Simulation summary

Q: What does one-shot HSE06 on r²SCAN+rVV10 orbitals and geometries give for a freestanding ZrO2 membrane with (011) faces and 8 cation layers, derived from the polar oIII polymorph (Pca2_1) (polar axis c, with 1 × (O replaced by N on the positive face and O replaced by F on the negative face) per 38 Å² cell) (remark: not checked against measurements)?
A: The specific surface energy (mean of both faces, relative to the crystal and free HF and NH3 and H2O at 0 K) is 1.59 J/m2, the energy relative to the bulk monoclinic (P21/c) phase and free HF and NH3 and H2O at 0 K is 530.8 meV per cation and the polymorph energy of the bulk from which the slab was cut, measured from the monoclinic (P21/c) bulk is 62.4 meV per cation.

Q: What does PBEsol on r²SCAN+rVV10 geometries give for a free-standing (110) film of 8 cation layers cut from monoclinic (P21/c) HfO2 (with 1 × (O replaced by 2 F) on each face per 38 Å² cell) (remark: not checked against measurements)?
A: The specific surface energy (mean of both faces, relative to the crystal and free HF and H2O at 0 K) is 0.40 J/m2, the E_rel w.r.t. bulk monoclinic P21/c, HF(g) and H2O(g) at 0 K is 118.9 meV per cation, the substitution energy per O replaced with 2 F, relative to the clean slab, with HF as reactant and H2O as by-product (negative if exothermic) is -2.665 eV and the magnitude of the vacuum-level step across the film is 0.00 eV.